DFT results

With HSE12s, we obtain for the intermetallic Ca<sub>2</sub>RhAl<sub>3</sub> (10-10) surface (P6<sub>3</sub>/mmc) (9.6 Å thick film) a calculated band gap of 0.0 eV. With PBEsol, we obtain for intermetallic CaLa<sub>2</sub>AgAu<sub>5</sub> (Amm2) a calculated band gap of 0.0 eV. Calculations on the (001) surface plane of KLiO (potassium lithium oxide) (Cmce) (12.8 Å thick film) with PBEsol yield a calculated band gap of 2.0 eV. In experiments on SiO2 (amorphous, fused silica), the band gap is 9.0 eV (298 K). With HSE06, we obtain for SiO<sub>2</sub> (P2<sub>1</sub>2<sub>1</sub>2<sub>1</sub>) a calculated band gap of 7.4 eV.